At the r²SCAN level, Co8 Mn3 Si4 V1 (#221) shows a cell volume per atom of 11.0 Å3/atom.